First-principles data

clean W(110) vs. a-Si3N4, σ(NH2) = 4.3 nm⁻², σ(NH) = 4.3 nm⁻², initial uptake of WCl5 after the inhibitor acetic acid (100 Pa; a layer with a one-molecule gap in each cell wherever it stays), P_prec = 10 Pa by transition-state theory on rev-vdW-DF2//r2SCAN+rVV10 (no better than guessing on published processes) (remark: this method missed its lab check on sticking probabilities; first steps on ideal surfaces, not a film's selectivity; one patch of a glass that a learned potential made; the limits are for a further step that takes 1 s or no time; the slab has a lower form; this approach missed its lab check on selectivity; uptake on Si3N4 is rough; uptake on W(110) is rough) => lower limit of log10 r_uptake(W(110)) − log10 r_uptake(Si3N4) at 250 °C -7.8, lower limit of log10 r_uptake(W(110)) − log10 r_uptake(Si3N4) at 400 °C -6.0, upper limit of the log10 uptake-rate ratio W(110)/Si3N4 at 250 °C -5.5, upper limit of the log10 uptake-rate ratio W(110)/Si3N4 at 400 °C -4.2